Simulation summary

tetragonal ScPrSi (space group I4/mmm) was studied in r²SCAN, where its ⟨V_Bader⟩(Pr) equals 24.8 Å^3, its ⟨V_Bader⟩(Sc) equals 15.2 Å^3 and its ⟨V_Bader⟩(Si) equals 34.1 Å^3.